Calculations on baddeleyite-type TiO2 (P21/c) (at 6 GPa) with GGA-PBE yield an enthalpy relative to the fluorite phase of -222.9 meV atom⁻¹. Calculations on tetragonal hafnium dioxide (at 9 GPa) with PET-OMat-S (machine-learned potential) yield an enthalpy relative to the fluorite phase of -18.50 meV atom⁻¹.